Calculated properties

| Crystal | Space group | System | Functional | Result |
|---|---|---|---|---|
| Cd$_{3}$ZnS$_{3}$Se | No. 160 | - | r2SCAN meta-GGA | ΔE$_{f}$ -0.81 eV per atom |
| InGa$_{2}$N$_{3}$ | No. 8 | biaxially strained by +1.5% in the (001) plane | DFT (PBEsol) | atomic volume 12.9 Å^3/atom |